* Li3AgPb2Te4 (lithium silver lead telluride) in P3m1, ion: Li, by: vacancy, directions: 1: r2SCAN+rVV10 (on a learned potential's structures, which DFT didn't relax again where its forces were small, with any size correction from that potential's own relaxations) (remark: here with no correction for the supercell's size) activation energy for lithium migration by the vacancy mechanism along the most favourable path 0.33 eV